First-principles data

formula & space group & system & method & remark & result \\
\hline
fcc palladium & - & - & PBEsol & - & DOS within ~0.2 eV of E$_{F}$ 2.269 states/eV per atom; Fermi-surface average of v$_{F}$ 2.767 10⁵ m/s \\
NbYSe$_{4}$ & #10 & - & LDA & - & DOS within ~0.2 eV of E$_{F}$ 0.192 states/eV per atom \\
hcp Tc & P63/mmc & (10-10) surface, 11.8 Å film & PBE & - & DOS within ~0.2 eV of E$_{F}$ 0.950 states/eV per atom \\
ilmenite cobalt titanium trioxide & - & (0001) facet, thickness t = 13.8 Å & WC & - & DOS within ~0.2 eV of E$_{F}$ 0.644 states/eV per atom; spin polarization near the Fermi level -100 %; highest spin moment of any atom 2.501 Bohr magnetons \\
CuCa$_{2}$O$_{2}$Br$_{2}$ & #139 & atomically thin sheet, 2-layer-thick film & r2SCAN+D3(BJ) & - & DOS within ~0.2 eV of E$_{F}$ 0.116 states/eV per atom \\
EuGe2-type barium silicide & - & - & r2SCAN & - & DOS within ~0.2 eV of E$_{F}$ 0.276 states/eV per atom \\
rutile iridium(IV) oxide & - & (001) facet, thickness t = 9.5 Å & PBEsol & - & DOS within ~0.2 eV of E$_{F}$ 0.662 states/eV per atom \\
Ir$_{3}$Sc & - & (111) thin film, thickness ≈ 9 Å & PBE & - & DOS within ~0.2 eV of E$_{F}$ 1.005 states/eV per atom \\
vanadium(IV) sulfide & #164 & atomically thin sheet, 2-layer-thick film & PBE+D3(BJ) & - & DOS within ~0.2 eV of E$_{F}$ 0.707 states/eV per atom \\
1T-FeCl2 & P-3m1 & sheet, 4 layers & rev-vdW-DF2 & - & DOS within ~0.2 eV of E$_{F}$ 0.804 states/eV per atom; spin polarization near the Fermi level -100 %; highest spin moment of any atom 3.498 Bohr magnetons \\
cupric telluride & #225 & (110) facet, thickness t = 7.6 Å & PBE+D3(BJ) & - & DOS within ~0.2 eV of E$_{F}$ 0.668 states/eV per atom \\
CrCo$_{2}$Si Heusler alloy & - & - & PBE & - & DOS within ~0.2 eV of E$_{F}$ 0.547 states/eV per atom; Fermi-surface average of v$_{F}$ 1.982 10⁵ m/s; spin polarization near the Fermi level 99.80 %; highest spin moment of any atom 1.935 Bohr magnetons \\
L12 PdCu3 & Pm-3m & (111) surface, 6.4 Å film & LDA & doubtful & DOS within ~0.2 eV of E$_{F}$ 0.337 states/eV per atom \\
NiMg & Pm-3m & - & PBE & - & DOS within ~0.2 eV of E$_{F}$ 0.584 states/eV per atom; Fermi-surface average of v$_{F}$ 4.138 10⁵ m/s \\
CuSnO$_{2}$ & #99 & - & PBE+D3(BJ) & - & DOS within ~0.2 eV of E$_{F}$ 0.473 states/eV per atom \\
TiHfN$_{2}$ & #123 & (110) facet, thickness t = 8.7 Å & LDA & - & DOS within ~0.2 eV of E$_{F}$ 0.450 states/eV per atom \\
orthorhombic tungsten(IV) telluride & - & atomically thin sheet, 2-layer-thick film & LDA & - & DOS within ~0.2 eV of E$_{F}$ 0.198 states/eV per atom \\
CoOsSb$_{4}$ & #10 & - & PBEsol & doubtful & DOS within ~0.2 eV of E$_{F}$ 0.180 states/eV per atom \\
AlB2-type zirconium boride & #191 & (11$\bar{2}$0) facet, thickness t = 6.3 Å & PBE & doubtful: the k-mesh, or the interpolation on it, may be too coarse & DOS within ~0.2 eV of E$_{F}$ 0.379 states/eV per atom \\
AlB2-type vanadium diboride & #191 & (11$\bar{2}$0) facet, thickness t = 9.0 Å & PBE & - & DOS within ~0.2 eV of E$_{F}$ 0.446 states/eV per atom \\
Ru$_{2}$YSi$_{2}$ & #139 & (100) facet, thickness t = 4.1 Å & PBE & - & DOS within ~0.2 eV of E$_{F}$ 0.982 states/eV per atom \\
D019 SnMg$_{3}$ & - & - & r2SCAN+SOC & - & DOS within ~0.2 eV of E$_{F}$ 0.418 states/eV per atom \\
VTaO$_{4}$ & #65 & (010) facet, thickness t = 6.7 Å & PBE & - & DOS within ~0.2 eV of E$_{F}$ 0.503 states/eV per atom; spin polarization near the Fermi level 100 %; highest spin moment of any atom 1.787 Bohr magnetons \\
RuHf & - & (110) thin film, ~9 Å thick, outermost Hf replaced by Zr & PBEsol & - & DOS within ~0.2 eV of E$_{F}$ 0.741 states/eV per atom \\